Simulation summary

compound, case, theory, remark, "ΔE_rxn (separated reactants → adsorbed products, surface annealed) [eV]"
clean (100) surface of TiN, "reaction Ru(EtCp)2 → C14H17Ru* + H* (by C-H scission, on the surface's metal atoms; Ru(EtCp)2 = bis(ethylcyclopentadienyl)ruthenium), simulation cell cross-section 1.16 nm²", optB88-vdW//r2SCAN+rVV10, not checked against measurements, -0.58